Simulation summary

Crystal & Space group & Theory & Remark & E_f [eV atom⁻¹] \\
\hline
VSnS3Se & P3m1 & PBE+D3(BJ) & - & -0.6 \\
AuCuSi2Zn2 & F222 & AM05 & doubtful: it includes the strain energy of another functional's geometry & 0.1 \\
Co2RhTa & P4/mmm & PBEsol & - & -0.4 \\
Al2LuO6Y & P3m1 & SevenNet-l3i5 (machine-learned potential) & - & -3.0 \\
PbS2Sb & P6_3/mmc & PBEsol & - & -0.1 \\
Cu2S4TiZn & I-42m & MACE-MPA-0 (machine-learned potential) & - & -0.7 \\
Bi2HgO6 & P4_2/mnm & MACE-MPA-0 (machine-learned potential) & - & -0.8 \\
Mo2CrN3 & Cmc21 & r2SCAN & - & -0.5 \\